Task: estimate the r²SCAN result for Ir2Si (Pnma).
Answer: median phonon energy weighted by contribution to the resistivity at 77 K 13 meV

Task: estimate the r²SCAN result for tetragonal Ta5As4 (I4/m, no. 87).
Answer: median phonon energy weighted by contribution to the resistivity at 77 K 15 meV

Q: What does r²SCAN give for tetragonal CuZrSi2 (P4/nmm, no. 129)?
A: The median phonon energy weighted by contribution to the resistivity at 77 K is 21 meV.

Q: What does r²SCAN give for monoclinic Cu3Ni (C2/m, no. 12)?
A: The median phonon energy weighted by contribution to the resistivity at 77 K is 19 meV.

Task: estimate the PBEsol+SOC result for hexagonal InAuTi4N2 (P-6m2, no. 187).
Answer: median phonon energy weighted by contribution to the resistivity at 77 K 12 meV

Task: estimate the r²SCAN result for hexagonal Zn5Ca (P6/mmm, no. 191).
Answer: median phonon energy weighted by contribution to the resistivity at 77 K 11 meV

Q: What does r²SCAN give for Au2Bi (Fd-3m)?
A: The median phonon energy weighted by contribution to the resistivity at 77 K is 3.5 meV.

Q: What does PBEsol+SOC give for L12-ordered Au3Cu?
A: The median phonon energy weighted by contribution to the resistivity at 77 K is 8.9 meV.

Task: estimate the r²SCAN result for orthorhombic Ni2LaAsN (Cmcm, no. 63).
Answer: median phonon energy weighted by contribution to the resistivity at 77 K 16 meV

Task: estimate the PBEsol+SOC result for antifluorite Ir2P.
Answer: median phonon energy weighted by contribution to the resistivity at 77 K 14 meV

Q: What does PBEsol+SOC give for tetragonal SnRhPt2 (P4/mmm, no. 123)?
A: The median phonon energy weighted by contribution to the resistivity at 77 K is 12 meV.

Q: What does r²SCAN give for Cu7Ge (Fm-3m)?
A: The median phonon energy weighted by contribution to the resistivity at 77 K is 15 meV.

Task: estimate the r²SCAN result for orthorhombic Cu4Sc3Ge4 (Immm, no. 71).
Answer: median phonon energy weighted by contribution to the resistivity at 77 K 14 meV

Task: estimate the r²SCAN result for orthorhombic SnPtTb (Pnma, no. 62).
Answer: median phonon energy weighted by contribution to the resistivity at 77 K 8.9 meV

Q: What does PBEsol+SOC give for cubic Ir7Lu4Ge6 (Im-3m, no. 229)?
A: The median phonon energy weighted by contribution to the resistivity at 77 K is 15 meV.

Q: What does r²SCAN give for rhombohedral Rh4MgY3 (R-3m, no. 166)?
A: The median phonon energy weighted by contribution to the resistivity at 77 K is 12 meV.

Task: estimate the r²SCAN result for hexagonal SnRhLa (P-62m, no. 189).
Answer: median phonon energy weighted by contribution to the resistivity at 77 K 11 meV

Q: What does PBEsol+SOC give for orthorhombic PtGe2 (Pnnm, no. 58)?
A: The median phonon energy weighted by contribution to the resistivity at 77 K is 11 meV.

Task: estimate the r²SCAN result for Au2InGa2 (P63/mmc).
Answer: median phonon energy weighted by contribution to the resistivity at 77 K 7.3 meV

Task: estimate the GGA-PBEsol result for trigonal V6C5.
Answer: median phonon energy weighted by contribution to the resistivity at 77 K 30 meV

Q: What does r²SCAN give for LaHf2Ir2 (I4/mmm)?
A: The median phonon energy weighted by contribution to the resistivity at 77 K is 8.2 meV.

Q: What does PBEsol+SOC give for trigonal Sn2Sc4CN (P-3m1, no. 164)?
A: The median phonon energy weighted by contribution to the resistivity at 77 K is 12 meV.

Task: estimate the PBEsol+SOC result for orthorhombic Sc4SbS2 (Cmcm, no. 63).
Answer: median phonon energy weighted by contribution to the resistivity at 77 K 9.8 meV

Q: What does r²SCAN give for hexagonal Bi2GaZr6 (P-62m, no. 189)?
A: The median phonon energy weighted by contribution to the resistivity at 77 K is 14 meV.

Task: estimate the r²SCAN result for Pt3Si (C2/m).
Answer: median phonon energy weighted by contribution to the resistivity at 77 K 10 meV

Task: estimate the r²SCAN result for hexagonal GaTa4C3 (P6_3/mmc, no. 194).
Answer: median phonon energy weighted by contribution to the resistivity at 77 K 16 meV

Task: estimate the r²SCAN result for tetragonal Pd3RhZr8 (P4/mmm, no. 123).
Answer: median phonon energy weighted by contribution to the resistivity at 77 K 9.8 meV

Task: estimate the r²SCAN result for CaGe (Cmcm).
Answer: median phonon energy weighted by contribution to the resistivity at 77 K 14 meV

Task: estimate the PBEsol+SOC result for Pt2Si (I4/mmm).
Answer: median phonon energy weighted by contribution to the resistivity at 77 K 9.3 meV

Task: estimate the r²SCAN result for MAX-phase GaV2C.
Answer: median phonon energy weighted by contribution to the resistivity at 77 K 20 meV

Task: estimate the r²SCAN result for LaCoSi3 (I4mm).
Answer: median phonon energy weighted by contribution to the resistivity at 77 K 19 meV

Task: estimate the r²SCAN result for hexagonal SnGaNb4C2 (P-6m2, no. 187).
Answer: median phonon energy weighted by contribution to the resistivity at 77 K 17 meV